Computed values

* AlMn₃Cr₂ (space group P4/mmm): WC (remark: doubtful: it includes the strain energy of another functional's geometry) formation energy -0.14 eV per atom
* TiZrSiGe (space group Pmm2), 2/2 superlattice: WC formation energy -0.58 eV per atom
* Cd₂RbCsSb₂ (space group P4mm): r2SCAN+rVV10 formation energy -0.51 eV per atom
* post-perovskite MgGeO₃: SCAN (remark: doubtful: it includes the strain energy of another functional's geometry) formation energy -2.28 eV per atom; vs measured: MgGeO3 (phase not stated): formation enthalpy = -1208.3 kJ/mol, or -2.5046 eV/atom (298 K)
* Ta2Nb5V5 (space group P2/m), 1 + 1 superlattice: SOGGA formation energy 0.08 eV per atom
* CdCrHf₂ (space group P4/mmm): DFT-HSE06 formation energy 0.23 eV per atom
* CuBa₂As (space group Fm3̄m): RPA@r2SCAN formation energy -0.74 eV per atom
* Bi₂NbTaTi₂ (space group P2₁/m), 2/2 superlattice: MS-PBEl (remark: doubtful: it includes the strain energy of another functional's geometry) formation energy -0.01 eV per atom
* ZrTiSi (space group P4/nmm), 1 + 1 superlattice: DFT-PBEsol formation energy -0.50 eV per atom
* Cs2Zn2AsP (space group P-6m2), 1 + 1 superlattice: WC (remark: doubtful: it includes the strain energy of another functional's geometry) formation energy -0.42 eV per atom
* Al₂Rh (space group Fm3̄m): MACE-MPA-0 (machine-learned potential) formation energy -0.68 eV per atom
* Pd2NiPtSi2 (space group P21/m), 2 + 2 superlattice: DFT-HSE06 formation energy -0.80 eV per atom
* NiMnN (space group P2₁2₁2), 2/2 superlattice: DFT-PBEsol formation energy -0.21 eV per atom
* Li₂GeSe₃ (space group Cc): DFT (LDA) (remark: doubtful: it includes the strain energy of another functional's geometry) formation energy -0.77 eV per atom
* Sc₆BC (space group P2/m), 1/1 superlattice: DFT-r2SCAN formation energy -0.19 eV per atom
* InAg₂ (space group Cmcm): DFT-HSE06 formation energy -0.07 eV per atom
* Ni2Pd2Au (space group Pmmm), 1 + 1 superlattice: MACE-MPA-0 (machine-learned potential) formation energy 0.05 eV per atom
* W₃Mo₃Nb₂Ta₄ (space group R3̄m), 2/2 superlattice: DFT-PBEsol formation energy 0.05 eV per atom
* Ag₂CsI₂Br (space group Cmcm): SevenNet-l3i5 (machine-learned potential) formation energy -0.85 eV per atom
* NbTaCo3Ir (space group R3m): DFT-r2SCAN formation energy -0.25 eV per atom
* Ba2HgSn (space group P4/mmm): MS-PBEl (remark: doubtful: it includes the strain energy of another functional's geometry) formation energy -0.63 eV per atom
* K6OS2 (space group P-3m1): MACE-MPA-0 (machine-learned potential) formation energy -1.03 eV per atom
* Ga₄Se₄TeS (space group Imm2), 1/1 superlattice: DFT (LDA) (remark: doubtful: it includes the strain energy of another functional's geometry) formation energy -0.51 eV per atom
* Zn₄Cu₂La₂SiGe (space group Pmm2), 1/1 superlattice: AM05 (remark: doubtful: it includes the strain energy of another functional's geometry) formation energy -0.40 eV per atom
* Pd2Ga3 (space group P-3m1): PET-OMat-S (machine-learned potential) formation energy -0.52 eV per atom
* Pd₂B (space group I4/mcm): DFT-HSE06 formation energy -0.18 eV per atom
* rock-salt VC: MS2 formation energy -0.41 eV per atom; vs measured: formation enthalpy = -101.9 kJ/mol (NaCl type)
* NbMoS4 (space group R3m), 2 + 2 superlattice: rVV10 formation energy -1.05 eV per atom
* LaPt2Ga2 (space group P4/nmm): DFT-PBEsol formation energy -0.98 eV per atom
* CdY₃N (space group P4/mmm): DFT-PBEsol formation energy -0.82 eV per atom
* ZnSnTeSe (space group P3m1): rev-vdW-DF2 formation energy -0.29 eV per atom
* Pb₃Ir₂ (space group P3̄m1): DFT-PBEsol formation energy 0.33 eV per atom